Calculated properties

At the r2SCAN on HSE06 geometries level, interstitial O in bixbyite In2O3 (Ia-3) (charge +1, spin 1/2, about C1 symmetry, nucleus: In with 6 O at 2.13 to 2.25 Å, 4.85 Å from the atom with the most spin) (remark: the isotropic part lacks core polarization) shows an isotropic ¹¹⁵In hyperfine coupling a of -8.57 MHz and an axial ¹¹⁵In hyperfine coupling b (A∥ = a + 2b) of 0.76 MHz.